Computed values

[DFT-LDA] wolframite-type NiMoO4 (P2/c) (remark: doubtful: it includes the strain energy of another functional's geometry): formation energy = -1.8 eV/atom; vs observed: NiMoO4 (C2/m): formation enthalpy -251.3 kcal/mol (298 K)